First-principles data

BaCaCd4Sb4 (P2/m), [010] axis strained uniaxially by +4.5% by PBE => E(ε) − E(0) 10.25 meV per atom, σ (uniaxial, tension positive) 2.299 GPa
MgPb5Se3Te3 (P3m1) by PBEsol => ΔHf -0.4 eV/atom